We ran DFT-PBE on Cr1 O6 Pb2 Ti1 (P4/mmm) and found that its enthalpy of formation is -1.87 eV atom⁻¹.
We ran LAK on Au1 Cu2 Pd1 Sn2 (I4mm) and found that its near-Fermi-level density of states (DOS, window half-width ≈ 0.2 eV) is 0.305 states/eV per atom.
When ordered CdSe₀.₄Te₀.₆ (I-4m2) is calculated with DFT-PBE, the theoretical band gap is 0.40 eV. In experiments on CdSe0.4Te0.6 (alloy), the band gap is 1.32 eV (minimum of gap versus composition).
We ran DFT (LDA) on Ni5Zn4Ga (P4/m) (-3.6% uniaxial strain along [001], other dimensions held) and found that its near-Fermi-level density of states (DOS, window half-width ≈ 0.2 eV) is 0.450 states/eV per atom.